First-principles data

According to HSE06, lead dioxide (I4/m) has a theoretical bandgap of 1.49 eV. Experiment gives PbO2 (β, P42/mnm) an optical gap of 1.7 eV.
At the HSE06 level, In2PAs (C2/m) shows a theoretical bandgap of 0.90 eV.
According to HSE06, InAuPtCa (R3m) (lattice fixed to that of SrPtAuIn) has a theoretical bandgap of 0.00 eV.
According to r²SCAN, ZnY6GeN8 (P-42m) has a theoretical bandgap of 0.80 eV.